DFT results

* solid Cr(C7H8)(C7H5N) (C7H8 has SMILES Cc1ccccc1, C7H5N has SMILES N#Cc1ccccc1), crystalline molecular solid, Pbca phase, Z = 8 per primitive cell: rev-vdW-DF2 (remark: this method missed its lab check on differences between like compounds; melting and decomposition are ignored; this method overstates metal-organics' vapor pressures, on average over tenfold; this functional's sublimation energies depend on the pseudopotentials) log10 of the 25 °C saturation vapor pressure in Pa -2.9, log10 of the 75 °C saturation vapor pressure in Pa -0.3, log10 of the 125 °C saturation vapor pressure in Pa 1.7, log10 of the 175 °C saturation vapor pressure in Pa 3.2, sublimation temperature at 1 Torr vapor pressure 410 K
* solid Cr(C10H10)(CO)3 (C10H10 has SMILES CC1=Cc2ccccc2C1), molecular solid, space group P212121, 4 formula units in the primitive cell: PBE0-D4//rev-vdW-DF2 (remark: the same calculation in rev-vdW-DF2 missed its lab check on differences between like compounds; melting and decomposition are ignored; this method overstates metal-organics' vapor pressures, on average over tenfold) log10 of the 25 °C saturation vapor pressure in Pa -1.7, log10 of the 75 °C saturation vapor pressure in Pa 0.9, log10 of the 125 °C saturation vapor pressure in Pa 2.9, log10 of the 175 °C saturation vapor pressure in Pa 4.4, sublimation temperature at 1 Torr vapor pressure 376 K
* solid C8H18Ge2 (SMILES [CH3][Ge]([CH3])([CH3])[C]#[C][Ge]([CH3])([CH3])[CH3]), molecular crystal, space group P21/c, Z = 2 in the primitive cell, hypothetical structure based on the Si analogue: PBE0-D4//rev-vdW-DF2 (remark: the same calculation in rev-vdW-DF2 missed its lab check on differences between like compounds; melting and decomposition are ignored; a very soft mode may overstate the entropy and pressure) log10 of the -50 °C saturation vapor pressure in Pa -1.3
* solid Pb(C4H10NS)2 (C4H10NS has SMILES CN(C)CC[S-]), molecular crystal, space group P212121, 4 formula units per primitive cell: PBE0-D4//rev-vdW-DF2 (remark: the same calculation in rev-vdW-DF2 missed its lab check on differences between like compounds; melting and decomposition are ignored; this method overstates metal-organics' vapor pressures, on average over tenfold) log10 of the 25 °C saturation vapor pressure in Pa -4.2, log10 of the 125 °C saturation vapor pressure in Pa 1.0, log10 of the 175 °C saturation vapor pressure in Pa 2.7, log10 of the 225 °C saturation vapor pressure in Pa 4.1, sublimation temperature at 1 Torr vapor pressure 430 K
* solid Re(C5H4NO)(CO)4 (C5H4NO has SMILES [O-]C=C1C=CC=N1), molecular crystal in the P21/c structure, primitive cell of 4 formula units: PBE0-D4//rev-vdW-DF2 (remark: the same calculation in rev-vdW-DF2 missed its lab check on differences between like compounds; melting and decomposition are ignored; this method overstates metal-organics' vapor pressures, on average over tenfold; a free molecule wasn't fully relaxed) log10 of the 0 °C saturation vapor pressure in Pa -1.1, log10 of the 25 °C saturation vapor pressure in Pa 0.4, log10 of the 50 °C saturation vapor pressure in Pa 1.6, log10 of the 100 °C saturation vapor pressure in Pa 3.5, sublimation temperature at 1 Torr vapor pressure 335 K
* solid Cr(C10H9)2 (C10H9 has SMILES Cc1cc2cccc[c-]2c1), molecular crystal in the P21/c structure, primitive cell of 2 formula units: r²SCAN+rVV10//rev-vdW-DF2 (remark: the same calculation in rev-vdW-DF2 missed its lab check on differences between like compounds; melting and decomposition are ignored) log10 of the 25 °C saturation vapor pressure in Pa -4.4, log10 of the 100 °C saturation vapor pressure in Pa -0.2, log10 of the 150 °C saturation vapor pressure in Pa 1.8, log10 of the 200 °C saturation vapor pressure in Pa 3.4, sublimation temperature at 1 Torr vapor pressure 432 K
* solid Fe(C9H11O)(C5H5) (C9H11O has SMILES CCCC([O-])=C1C=CC=C1), molecular crystal, space group P212121, 4 formula units per primitive cell: r²SCAN-D4//rev-vdW-DF2 (remark: the same calculation in rev-vdW-DF2 missed its lab check on differences between like compounds; melting and decomposition are ignored; this method overstates metal-organics' vapor pressures, on average over tenfold) log10 of the 25 °C saturation vapor pressure in Pa -0.7, log10 of the 75 °C saturation vapor pressure in Pa 1.8, log10 of the 125 °C saturation vapor pressure in Pa 3.6, log10 of the 175 °C saturation vapor pressure in Pa 5.1, sublimation temperature at 1 Torr vapor pressure 356 K
* solid Ga2(C7H17N2O)2(Me)4 (C7H17N2O has SMILES CN(C)CC([O-])CN(C)C), molecular crystal, space group P-1, 1 formula unit per primitive cell, hypothetical structure derived from the In analogue, idealized ordered version of a disordered crystal: rev-vdW-DF2 (remark: this method missed its lab check on differences between like compounds; melting and decomposition are ignored; this method overstates metal-organics' vapor pressures, on average over tenfold; this functional's sublimation energies depend on the pseudopotentials) log10 of the 25 °C saturation vapor pressure in Pa -2.3, log10 of the 75 °C saturation vapor pressure in Pa 0.5, log10 of the 125 °C saturation vapor pressure in Pa 2.5, log10 of the 175 °C saturation vapor pressure in Pa 4.1, sublimation temperature at 1 Torr vapor pressure 387 K
* solid Mn(C5H5)(C3F4)(CO)2 (C3F4 has SMILES FC(F)=C=C(F)F), molecular crystal in the P-1 structure, primitive cell of 2 formula units: rev-vdW-DF2 (remark: this method missed its lab check on differences between like compounds; melting and decomposition are ignored; this method overstates metal-organics' vapor pressures, on average over tenfold; this functional's sublimation energies depend on the pseudopotentials) log10 of the 0 °C saturation vapor pressure in Pa -0.7, log10 of the 25 °C saturation vapor pressure in Pa 0.7, log10 of the 50 °C saturation vapor pressure in Pa 2.0, log10 of the 100 °C saturation vapor pressure in Pa 3.9, sublimation temperature at 1 Torr vapor pressure 327 K
* solid Os(cod)(C7H7F) (C7H7F has SMILES Cc1ccc(F)cc1), ordered P21/c representation of a disordered molecular crystal, 4-formula-unit primitive cell, hypothetically packed as in the analogous Ru compound: r²SCAN-D4//rev-vdW-DF2 (remark: the same calculation in rev-vdW-DF2 missed its lab check on differences between like compounds; melting and decomposition are ignored; this method overstates metal-organics' vapor pressures, on average over tenfold) log10 of the 25 °C saturation vapor pressure in Pa -1.0, log10 of the 75 °C saturation vapor pressure in Pa 1.5, log10 of the 125 °C saturation vapor pressure in Pa 3.3, log10 of the 175 °C saturation vapor pressure in Pa 4.8, sublimation temperature at 1 Torr vapor pressure 364 K
* solid Ga(hfac)(Me)2, ordered I41/a representation of a disordered molecular crystal, 8-formula-unit primitive cell, hypothetically packed as in the analogous In compound: rev-vdW-DF2 (remark: this method missed its lab check on differences between like compounds; melting and decomposition are ignored; this method overstates metal-organics' vapor pressures, on average over tenfold; this functional's sublimation energies depend on the pseudopotentials) log10 of the -75 °C saturation vapor pressure in Pa -0.8, log10 of the -25 °C saturation vapor pressure in Pa 2.7, log10 of the 25 °C saturation vapor pressure in Pa 5.1, sublimation temperature at 1 Torr vapor pressure 238 K
* solid In2(C7H10F6NO2)2(Me)4 (C7H10F6NO2 has SMILES COCCNCC([O-])(C(F)(F)F)C(F)(F)F), molecular crystal, space group P21/c, 2 formula units per primitive cell: r²SCAN+rVV10//rev-vdW-DF2 (remark: the same calculation in rev-vdW-DF2 missed its lab check on differences between like compounds; melting and decomposition are ignored) log10 of the 150 °C saturation vapor pressure in Pa 0.0